Simulation summary

- the gas-phase reaction AlH2F → AlHF + H: a collision-limit estimate on ωB97M-V//PBE0-D3(BJ) (remark: not checked against measurements) log10 k_∞ (s⁻¹), upper bound, 200 °C -22.7, log10 k_∞ (s⁻¹), upper bound, 300 °C -15.8, log10 k_∞ (s⁻¹), upper bound, 400 °C -10.9
- beta-gallium oxide (space group C2/m, No. 12), C interstitial defect (C_i), charge +3, spin 1/2, about Cs symmetry, nucleus: Ga with 4 O at 1.79 to 1.96 Å, 2.68 Å from the atom with the most spin: DD-PBE0 on HSE06 geometries (remark: this charge is never the stable one; the isotropic part lacks core polarization) Fermi contact term for ⁶⁹Ga 143 MHz, ⁶⁹Ga anisotropic hyperfine parameter b (A∥ = a + 2b) 7.11 MHz
- bare W(110) vs. amorphous Si3N4 (4.3 nm⁻² NH2, 4.3 nm⁻² NH), initial uptake of bis(cyclopentadienyl)dimethylhafnium after the inhibitor trimethoxy(propyl)silane (100 Pa; a layer with a one-molecule gap in each cell wherever it stays), 10 Pa precursor partial pressure: transition-state theory on rev-vdW-DF2//r2SCAN+rVV10 (no better than guessing on published processes) (remark: this method missed its lab check on sticking probabilities; first steps on ideal surfaces, not a film's selectivity; one patch of a glass that a learned potential made; the limits are for a further step that takes 1 s or no time; the slab has a lower form; this approach missed its lab check on selectivity) lower bound on the base-10 logarithm of the uptake rate on W(110) relative to Si3N4 at 150 °C 0.0, upper limit of log10(R_W(110)/R_Si3N4) for uptake at 150 °C 9.5
- wurtzite gallium nitride, Co interstitial defect (Co_i), charge +1, spin 1, about C3v symmetry, nucleus: N with 4 Ga at 1.94 to 1.96 Å, 5.55 Å from the atom with the most spin, mean of 3 alike: PBEsol on HSE06 geometries isotropic part of the nitrogen-14 hyperfine tensor 0.78 MHz, axial part b of the ¹⁴N hyperfine interaction (A∥ = a_iso + 2b) 0.13 MHz, C_Q(¹⁴N) 0.08 MHz, spin-up minus spin-down electron count in the atom's Voronoi cell 0.005 electrons
- amorphous SiO2 with 4.1 OH/nm², reaction O-H* + Mo(C6H6)2 → O-Mo(C6H6)(C6H6·H)* at a full inhibitor layer of bis(dimethylamino)dimethylsilane (bound by SiMe2(NMe2)2 + H* → SiC4H12N* + C2H7N; 2.1 per nm²), simulation cell cross-section 1.45 nm²: r2SCAN+rVV10 (remark: one patch of a glass that a learned potential made; the slab has a lower form) q_Bader of the reacting O atom at the transition state -1.50 e, q_Bader of the reacting H atom at the transition state 0.41 e, q_Bader of the reacting Mo atom at the transition state 1.28 e, q_Bader of the reacting C atom at the transition state -0.32 e
- YPdZn (space group P-62m), r2SCAN structure: r2SCAN with spin–orbit coupling ⟨v_F⟩ 4.21 ×10⁵ m/s
- gas-phase reaction Mg(SiH3)2 → Mg(SiH3) + SiH3: ωB97M-V//PBE0-D3(BJ) (remark: not checked against measurements) DH_298 (bond dissociation enthalpy) 249.0 kJ/mol, Gibbs free energy of reaction at 298 K and 1 bar 208 kJ/mol, Gibbs free energy of reaction at 500 K and 1 bar 179 kJ/mol, Gibbs free energy of reaction at 700 K and 1 bar 150 kJ/mol
- a-SiOₓ (x = 1.75, Si40O70 model), reaction Si-O + NH3 → Si-NH2 + H-O of one molecule with one Si-O bond, one bond chosen as representative, 1.61 Å long, coordination 4 O at the attacked Si and 2 Si at the leaving O, angle at that O 142°: transition-state theory on r2SCAN+rVV10 (remark: not checked against measurements; the glass is a bond-switching model; other bonds change too; rough, as the saddle's unstable mode wasn't resolved; no tunnelling or back reaction) log10 of the reaction rate per bond in s⁻¹ at 400 °C, in equilibrium with the gas at 1 bar -7.8, log10 of the reaction rate per bond in s⁻¹ at 900 °C, in equilibrium with the gas at 1 bar -2.4
- bare Ir(111), N atom (bonded to 2 C and Si; one of 3 alike) of intact adsorbed SiH(NMe2)3, coverage 0.98 per nm²: RPBE ΔSCF on r2SCAN+rVV10 geometries (remark: not checked against measurements; at best metastable, as a reacted form is lower) work-function-corrected N 1s BE shift (adsorbate-free surface Φ added) relative to N coordinated to 2 C and one Si in tris(dimethylamino)silane (TDMAS) vapor 0.44 eV
- gas-phase dissociative electron attachment e⁻ + i-Si4H10 → SiH(SiH3)2⁻ + SiH3: CCSD(T)//ωB97X-D3(BJ) (remark: not checked against measurements) 0 K thermochemical threshold energy 0.98 eV
- otherwise H-terminated Si(110), reaction GeH2(g) → GeH2* (addition to dangling bonds; the Ge atom bridges the two sites) at two bonded surface atoms (bare Si and bare Si), periodic surface cell, 1.25 nm²: HSE06-D3(BJ)//r2SCAN+rVV10 with a CCSD(T) cluster correction (remark: not checked against measurements) ΔE_rxn from the separated reactants to the product -2.69 eV
- Ta2O5 in non-crystalline form, reaction Ta-O + H2O → Ta-OH + H-O of one molecule with one Ta-O bond, attack on the Ta of an TaO5 unit at one 2.06 Å bond chosen for a low saddle point, leaving O shared by 2 Ta with a bridging angle of 139°: rev-vdW-DF2 on r2SCAN+rVV10 geometries (remark: the same calculation in r2SCAN+rVV10 missed its lab check on reaction energies; a learned potential made the glass; other bonds change too; the search is unsure in glasses with a metal; the attacked bond doesn't fully break) reaction energy relative to the gas-phase molecule and the pristine glass (negative = exothermic) -0.48 eV
- single indium atom substituted into the ruthenium lattice 4.2 Å beneath the (0001) face: rev-vdW-DF2 signed vertical distance of In above the clean slab's top atoms -4.18 Å, displacement Δr of In from its nominal lattice site 0.01 Å, distance between In and the closest Ru atom 2.73 Å, AIM atomic charge q_In 0.48 e, max. host atom displacement 0.12 Å
- amorphous HfO2 with 6.7 OH per nm², reaction O-H* + HfCp(NMe2)3 → O-Hf(C5H5)(NMe2)2* + HNMe2 (HfCp(NMe2)3 = (cyclopentadienyl)tris(dimethylamido)hafnium) at a full inhibitor layer of butylphosphonic acid (bound by BuPO3H2 + OH* → PC4H10O3* + H2O; 3.3 per nm²), less one molecule per cell,, 1.19 nm² cell: rev-vdW-DF2//r2SCAN+rVV10 (remark: not checked against measurements; one patch of a glass that a learned potential made) final-state energy with products adsorbed, relative to reactants at infinite separation -1.02 eV, ΔE_r for non-interacting reactants going to non-interacting products -0.94 eV
- H3O⁺-assisted cleavage of the Si–O bond by HF in water for the Si(OSiH3)2(OH)-OSiH3 cluster model of SiO2, associative reaction path, 1 M etchant as a preformed complex, 3 added explicit waters: ωB97M-V/C-PCM//B3LYP-D4 (remark: this method missed its lab check) activation free energy at 25 °C (largest rise from the reactants or any earlier minimum) 80.4 kJ/mol, log10 of the pseudo-first-order Eyring rate constant per bond in s⁻¹ at 25 °C and 1 mol/L preassociated etchant -1.3
- polar orthorhombic (Pca21) HfO2 with La on 6.25% of the cation sites and Nb on 6.25% of the cation sites, stress-free, one quasi-random Hf28La2Nb2O64 cell: r2SCAN+rVV10 (remark: not checked against measurements) cell length a 5.257 Å, lattice parameter b 5.058 Å, c-axis lattice parameter 5.080 Å
- wurtzite aluminum nitride, substitutional Ir impurity at the Al site (Ir_Al), defect charge +2, conc. 1E20 cm-3, w/o free-carrier scattering, directional avg.: HSE06 (partly with r2SCAN force constants) + T-matrix and Boltzmann transport (remark: the same calculation in r2SCAN missed its lab check on dopants that give free carriers; the defect's scattering is probably a little low; from a small supercell, whose images affect the defect strongly) κ_ph at 300 K for a 20 nm phonon-boundary scattering length 27.0 W/m·K, κ_ph at 300 K for a 100 nm phonon-boundary scattering length 51.5 W/m·K, κ_ph at 300 K for a 1000 nm phonon-boundary scattering length 71.9 W/m·K
- Nd-doped monoclinic Hf0.5Zr0.5O2 (P21/c) with Nd on 18.8% of cation sites and charge-compensating vacancies on 4.69% of O sites, stress-free, Hf13Zr13Nd6O61 SQS supercell, one configuration: DFT (PBEsol) (remark: not checked against measurements; a more distorted form of the stress-free monoclinic phase is lower) average high-frequency dielectric constant ε_∞ 4.96
- gas-phase dissociative ionization e⁻ + GeMe(NH2)2 → GeMe(NH2) + NH2⁺ + 2 e⁻: ωB97M-V//ωB97X-D3(BJ) (remark: not checked against measurements) 0 K thermochemical threshold energy 12.94 eV
- P on Sb's site in free-standing monolayer antimonene (buckled honeycomb): hybrid DFT (HSE06) (remark: not checked against measurements) formation energy when neutral (from black P and solid Sb) 0.25 eV, formation energy when neutral (with Sb from the monolayer itself and the rest from the elements) 0.31 eV
- RhCl(CO)2 on Cl/Rh(111) at an Cl precoverage of 6.0 atoms/nm², cell cross-section 1.01 nm^2: rev-vdW-DF2 (remark: an adsorbed state may be short-lived) total net Bader charge summed over the adsorbate atoms -0.33 e, Δφ on adsorption 0.85 eV, highest harmonic wavenumber of the adsorbate 1843 cm-1
- an O vacancy near the interface of amorphous HfO2 on amorphous InGaZn4O7, 4.0 Å into the amorphous InGaZn4O7 from interface 2, at a site bonded to 1 Ga + 2 Zn: hybrid DFT (HSE06) (remark: one site in one model; one charge is only metastable; the glass itself may hold the carrier; includes a wider rearrangement of the stack; not converged with the cell's size; a lower structure may be missing; this method missed its lab check; includes rebonding) ΔQ (+2/0) 32.9 amu^½ Å
- complex of fluorine with a Ge dangling bond (back-bonded to 2 Ge + 1 O) in the near-interface region of Al2O3 on Ge(001), in the germanium layer, 0.2 Å away from interface 2 with Al2O3, bottom (001) face: hybrid DFT (HSE06) (remark: one site in one model; the site was built around H, so may be tight; a lower structure may be missing; not checked against measurements) E(products) − E(reactants) for passivation by atom exchange with molecular F2, with ε_F at germanium midgap -3.16 eV, ΔE_rxn for passivation (HF in, 1/2 H2 out, E_F at Ge midgap, neg. = exothermic) -0.25 eV
- H2O2 + As(OH)2(OAs(OH)2) → As(OH)2(OOH) + As(OH)3 (in water), 1 M in pure H2O, no dissociation, no explicit solvent waters: LC-ωPBE-D3(BJ)/SMD//B3LYP-D4 (remark: checked against only a few measurements) Gibbs free energy of reaction at 25 °C 0.7 kJ/mol